Y4Ir7Ge6 (space group Im-3m)
functional: r2SCAN
elastic shear modulus: 104 GPa
modulus of elasticity in tension: 260 GPa

In3GaSeS3 (space group Pm)
functional: r²SCAN+rVV10
elastic shear modulus: 23 GPa
modulus of elasticity in tension: 55 GPa

PbBrCl (space group Pnma)
functional: r2SCAN
elastic shear modulus: 13 GPa
modulus of elasticity in tension: 34 GPa

FeSi3 (space group P21/m)
functional: r2SCAN
elastic shear modulus: 107 GPa
modulus of elasticity in tension: 261 GPa

platinum rhodium oxide (PtRh3O7) (space group P-1, triclinic)
functional: r2SCAN
elastic shear modulus: 96 GPa
modulus of elasticity in tension: 253 GPa

cesium yttrium silver telluride (CsY2Ag3Te5) (space group Cmcm, orthorhombic)
functional: r2SCAN
elastic shear modulus: 19 GPa
modulus of elasticity in tension: 47 GPa

platinum telluride (PtTe) (space group P6_3/mmc, hexagonal)
functional: PBEsol
elastic shear modulus: 20 GPa
modulus of elasticity in tension: 58 GPa

CuB3SeS3 (space group C2/m, monoclinic)
functional: r2SCAN
elastic shear modulus: 56 GPa
modulus of elasticity in tension: 138 GPa

tantalum sulfide (Ta3S2) (space group Aem2, orthorhombic)
functional: r2SCAN
elastic shear modulus: 76 GPa
modulus of elasticity in tension: 191 GPa

lead cadmium sulfide (Pb3CdS4) (space group Pm-3m, cubic)
functional: r²SCAN+rVV10
elastic shear modulus: 32 GPa
modulus of elasticity in tension: 83 GPa

GeSi3 (space group Pna2_1, orthorhombic)
functional: r2SCAN
elastic shear modulus: 66 GPa
modulus of elasticity in tension: 159 GPa

indium niobium oxide (InNb4O6) (space group P4/mmm, tetragonal)
functional: r2SCAN
elastic shear modulus: 98 GPa
modulus of elasticity in tension: 252 GPa

α-Al2S3 (space group P61)
functional: r2SCAN
elastic shear modulus: 26 GPa
modulus of elasticity in tension: 63 GPa

Au4Be3 intermetallic (space group P4/mmm, tetragonal)
functional: r2SCAN
elastic shear modulus: 39 GPa
modulus of elasticity in tension: 108 GPa

Hg2VO3 (space group C2/m)
functional: r2SCAN
elastic shear modulus: 11 GPa
modulus of elasticity in tension: 31 GPa

GaN (space group Fm-3c)
functional: r2SCAN
elastic shear modulus: 59 GPa
modulus of elasticity in tension: 154 GPa
experiment: GaN (P63mc): shear modulus = 118 GPa, Young's modulus = 295 GPa (nanoindentation)

gallium chromium nitride (GaCr12N6) (space group R-3, rhombohedral)
functional: PBEsol
elastic shear modulus: 120 GPa
modulus of elasticity in tension: 313 GPa

Eu2AgInAs2H2 (space group P-4m2, tetragonal)
functional: r2SCAN
elastic shear modulus: 26 GPa
modulus of elasticity in tension: 66 GPa

tantalum silver boride (Ta2AgB3) (space group Pmmn, orthorhombic)
functional: r²SCAN+rVV10
elastic shear modulus: 143 GPa
modulus of elasticity in tension: 354 GPa

KSbP2S6 (space group P21)
functional: r2SCAN
elastic shear modulus: 9 GPa
modulus of elasticity in tension: 22 GPa

MgZn3O4 (space group Pm-3m)
functional: r2SCAN
elastic shear modulus: 88 GPa
modulus of elasticity in tension: 229 GPa

scandium thallium carbide (Sc2TlC) (space group P6_3/mmc, hexagonal)
functional: PBEsol
elastic shear modulus: 55 GPa
modulus of elasticity in tension: 137 GPa

barium palladium sulfide (Ba5Pd4S2) (space group Immm, orthorhombic)
functional: PBEsol
elastic shear modulus: 20 GPa
modulus of elasticity in tension: 50 GPa

indium gallium telluride (In6Ga4Te25) (space group P4/m, tetragonal)
functional: r²SCAN+rVV10
elastic shear modulus: 18 GPa
modulus of elasticity in tension: 43 GPa

Cs2CuTaSe4 (space group Fddd)
functional: r2SCAN
elastic shear modulus: 7 GPa
modulus of elasticity in tension: 19 GPa

NbC8 (space group P6/mmm)
functional: r2SCAN
elastic shear modulus: 139 GPa
modulus of elasticity in tension: 343 GPa

samarium mercury tungsten oxide (SmHgW2O8) (space group P-1, triclinic)
functional: r²SCAN+rVV10
elastic shear modulus: 28 GPa
modulus of elasticity in tension: 72 GPa

zirconium niobium carbide (ZrNbC2) (space group P4/nmm, tetragonal)
functional: r2SCAN
elastic shear modulus: 195 GPa
modulus of elasticity in tension: 470 GPa
experiment: Zr0.5Nb0.5C (alloy, Fm-3m): Young's modulus = 451 GPa (before irradiation)

gallium aluminum phosphide (Ga2AlP3) (space group I-4m2, tetragonal)
functional: r2SCAN
elastic shear modulus: 56 GPa
modulus of elasticity in tension: 138 GPa

copper aluminum selenide (CuAl3Se) (space group P-3m1, trigonal)
functional: r2SCAN
elastic shear modulus: 22 GPa
modulus of elasticity in tension: 56 GPa

cesium thallium hafnium oxide (Cs3TlHf2O6) (space group Ama2, orthorhombic)
functional: r2SCAN
elastic shear modulus: 15 GPa
modulus of elasticity in tension: 39 GPa

CsLiV2Si4O12 (space group C2/m, monoclinic)
functional: r²SCAN+U
elastic shear modulus: 46 GPa
modulus of elasticity in tension: 113 GPa